Compound, Space group, Theory, Remark, Result
"NiSi2(111) [Fm-3m]/C(111) [Fd-3m] interface, fit 2", -, r²SCAN+rVV10 with HSE06 band edges, this method failed a lab check: a barrier's change between two metals on one substrate, electron Schottky barrier 4.27 eV; hole Schottky barrier 1.03 eV
Fm-3m KCl(100) on P63/mmc MoTe2(0001), -, r²SCAN+rVV10 with HSE06 band edges, -, VBO (KCl relative to MoTe2) -2.25 eV; CBO (KCl relative to MoTe2) 3.13 eV
AuZn(110) [Pm-3m] on a VB(010) [Cmcm] substrate, -, r²SCAN+rVV10, -, interface separation energy 3.31 J m-2; smallest cross-interface atomic separation 2.46 Å; Φ(AuZn) − Φ(VB) 0.991 eV
CdO(100) [Fm-3m] on an AlF3(10-14) [R-3c] substrate, -, r²SCAN+rVV10, -, interface separation energy 0.588 J m-2; smallest cross-interface atomic separation 1.82 Å; dipole potential step across the interface -2.73 eV
BaF2(111) [Fm-3m] on a MoSe2(0001) [P63/mmc] substrate, -, r²SCAN+rVV10, -, interface separation energy 0.270 J m-2; smallest cross-interface atomic separation 3.02 Å; dipole potential step across the interface -0.00356 eV
ScZr2Bi, P4/mmm, r²SCAN+rVV10, -, net spin moment 0.00 μB/atom
NiGa on top of InAs(001), -, DFT (r2SCAN), -, interface energy E_int 0.895 J m-2
1L-SnSe/TiS2, -, r²SCAN+rVV10 with HSE06 band edges, "this method failed a lab check: a barrier's change between two contacts, against spectra", electron Schottky barrier 1.54 eV; hole Schottky barrier 0.00356 eV
PtCoO2(0001) [R-3m] on a K2Te(111) [Fm-3m] substrate, -, r²SCAN+rVV10, -, smallest cross-interface atomic separation 2.64 Å; dipole potential step across the interface 4.13 eV
SrRuO3(010) [Pnma] on a CaSnO3(010) [Pnma] substrate, -, r²SCAN+rVV10, this method failed a lab check: work of separation, interface separation energy 2.96 J m-2
ZrGeO4(001) [I41/a]/HfGeO4(001) [I41/a] heterointerface, -, r²SCAN+rVV10 with HSE06 band edges, -, VBO (ZrGeO4 relative to HfGeO4) -0.0502 eV; CBO (ZrGeO4 relative to HfGeO4) -0.471 eV
CaCrO4(100) [I41/amd] on a GaS(0001) [P63/mmc] substrate, -, r²SCAN+rVV10, -, interface separation energy 0.282 J m-2; smallest cross-interface atomic separation 2.98 Å; dipole potential step across the interface 0.0548 eV
GaAs(110) [F-43m]/BeTe(110) [F-43m] heterointerface, -, r²SCAN+rVV10 with HSE06 band edges, -, VBO (GaAs relative to BeTe) 0.344 eV; CBO (GaAs relative to BeTe) -0.733 eV
"BaO(100) [Fm-3m] on a Sm2O2S(0001) [P-3m1] substrate, fit 3", -, r²SCAN+rVV10, -, interface separation energy 0.593 J m-2; smallest cross-interface atomic separation 2.19 Å; dipole potential step across the interface -1.15 eV
Mg2GeO4(110) [Fd-3m] on a MgAl2O4(110) [Fd-3m] substrate, -, r²SCAN+rVV10, -, interface separation energy 4.60 J m-2; smallest cross-interface atomic separation 1.76 Å; dipole potential step across the interface 0.423 eV
SrSn2As2(0001) [R-3m] on a BaGeF6(11-20) [R-3m] substrate, -, r²SCAN+rVV10, this method failed a lab check: work of separation, interface separation energy 0.203 J m-2
La3Au on top of a-ZrO2, -, DFT (r2SCAN), a learned potential made the glass, vacuum work function of the electrode cleaved from the insulator 2.75 eV
Bi(01-12) [R-3m]/ZnSb2O6(100) [P42/mnm] interface, -, r²SCAN+rVV10 with HSE06 band edges, this method failed a lab check: a barrier's change between two metals on one substrate, electron Schottky barrier -0.122 eV; hole Schottky barrier 2.93 eV
V2WCo, #123, DFT (r2SCAN), -, bulk modulus B 226 GPa
KMgF3(100) [Pm-3m]/BaTiO3(100) [P4mm] heterointerface, -, r²SCAN+rVV10 with HSE06 band edges, -, VBO (KMgF3 relative to BaTiO3) -3.98 eV; CBO (KMgF3 relative to BaTiO3) 2.54 eV
monolayer MoS2 stacked on monolayer WTeS, -, r²SCAN+rVV10 with HSE06 band edges, this method failed a lab check: barrier for holes, VBO (WTeS relative to MoS2) 0.205 eV
BaMoO3(100) [Pm-3m] on a ZrB2(11-20) [P6/mmm] substrate, -, r²SCAN+rVV10, -, interface separation energy 2.97 J m-2; smallest cross-interface atomic separation 2.10 Å; Φ(BaMoO3) − Φ(ZrB2) -0.923 eV
"Fm-3m LaS(100) on Fm-3m LaSe(100), fit 2", -, r²SCAN+rVV10, -, interface separation energy 0.725 J m-2; smallest cross-interface atomic separation 3.00 Å; Φ(LaS) − Φ(LaSe) -0.239 eV
BaTe(100) [Fm-3m]/MgTe2(100) [Pa-3] heterointerface, -, r²SCAN+rVV10 with HSE06 band edges, -, VBO (BaTe relative to MgTe2) -0.133 eV; CBO (BaTe relative to MgTe2) 0.169 eV